BCl3 adsorbed on bare Pt(111), coverage 0.94 per nm², intact; vdW-DF2 (remark: the same calculation in r2SCAN+rVV10 missed its lab check); binding energy to the surface (negative if bound) -0.36 eV